crystal & system & theory & remark & principal component of A(¹⁷⁷Hf) with the smallest absolute value [MHz] & intermediate-magnitude principal value of the ¹⁷⁷Hf hyperfine tensor [MHz] & principal component of A(¹⁷⁷Hf) with the largest absolute value [MHz] \\
\hline
m-HfO₂ & C-on-O substitution next to a Ca-on-Hf substitution (C_O–Ca_Hf), charge 0, spin 1, on the O site with 3 Hf at a mean 2.08 Å, about C1 symmetry, nucleus: Hf with 6 O at 2.10 to 2.17 Å and 1 C at 2.34 Å, 2.34 Å from the atom with the most spin & HSE06 & the isotropic part lacks core polarization & 48.6 & 50.1 & 65.1 \\